Calculations on the neutral Ir vacancy (site 2 of 2) in Mg₃Ir₂ZnSi₂ (space group P3m1, no. 156) (32-atom cell) with optB86b-vdW (remark: doubtful) yield a density of states within about 0.4 eV of the Fermi level of 0.192 states/eV per atom.